DFT (r2SCAN) predicts that Pt on the Al site in luzonite Ga3AlAs4 (an ordered alloy) (remark: this charge state isn't settled) has a distance from the Pt atom to its nearest neighbour, As (charge +1) of 2.40 Å, a displacement of the Pt atom from the lattice site (charge +1) of 0.20 Å, a distance from the Pt atom to its nearest neighbour, As (charge 0) of 2.41 Å, a displacement of the Pt atom from the lattice site (charge 0) of 0.18 Å, a distance from the Pt atom to its nearest neighbour, As (charge -1) of 2.42 Å and a displacement of the Pt atom from the lattice site (charge -1) of 0.00 Å.